DFT results

When the etch step (*Si)2CCl2 + HCl(g) → (*Si)CHCl2 + *SiCl (HCl breaking the C-Si back bond; once the site has reacted with 1 Cl2; C in place of the reacting Si atom) on Si(100)-(2×1), with one Cl on each dimer atom (1.18 nm² cell) is calculated with transition-state theory on HSE06-D3(BJ)//r2SCAN+rVV10 with a CCSD(T) cluster correction (remark: r2SCAN+rVV10 missed its lab check on barriers; a lower path may exist; includes the strain of a crowded layer), the log10 reaction rate (s⁻¹ per free site, from gas, 1 Torr, 25 °C) is -36.7, the log10 reaction rate (s⁻¹ per free site, from gas, 1 Torr, 250 °C) is -19.7, the log10 reaction rate (s⁻¹ per free site, from gas, 1 Torr, 600 °C) is -10.5, the log10 of the rate constant in s⁻¹ for reaction from the adsorbed state at 25 °C is -31.0 and the log10 of the rate constant in s⁻¹ for reaction from the adsorbed state at 250 °C is -13.2.

We ran transition-state theory on HSE06-D3(BJ)//r2SCAN+rVV10 with a ωB97M-V cluster correction on the etch step (*O)3Si(OH) + HCl(g) → (*O)2SiCl(OH) + *OH (HCl breaking the Si-O back bond) on amorphous SiO2 carrying 2.1 O-bound trimethylsilyl groups and 2.1 OH on each square nanometer (initial d(Si-O) = 1.61, 1.61, 1.62, 1.65 Å at the reacting Si, 1.65 Å bond broken, cell area 1.45 nm²) (remark: r2SCAN+rVV10 missed its lab check on barriers; one patch of a glass that a learned potential made; one site of one small amorphous model; the reference surface relaxed to a lower form) and found that its log10 reaction rate (s⁻¹ per free site, from gas, 1 Torr, 25 °C) is -29.5, its log10 reaction rate (s⁻¹ per free site, from gas, 1 Torr, 250 °C) is -15.9, its log10 reaction rate (s⁻¹ per free site, from gas, 1 Torr, 600 °C) is -8.6, its log10 of the rate constant in s⁻¹ for reaction from the adsorbed state at 25 °C is -24.2, its log10 of the rate constant in s⁻¹ for reaction from the adsorbed state at 250 °C is -8.7 and its log10 of the rate constant in s⁻¹ for reaction from the adsorbed state at 600 °C is -0.5.